Simulation summary

Formula; Symmetry; Case; Theory; Quadrupolar coupling constant CQ of ¹¹⁵In [MHz]; ∫(ρ↑ − ρ↓) dV over the atom's Voronoi cell [electrons]
bixbyite In₂O₃; Ia3̄; osmium dopant on an indium site (OsIn), charge +3, spin 1, on the In site with 6 O at a mean 2.19 Å, about C2 symmetry, nucleus: In with 6 O at 2.10 to 2.38 Å, 3.92 Å from the atom with the most spin, mean of 2 alike; r2SCAN on HSE06 geometries; -167; 0.001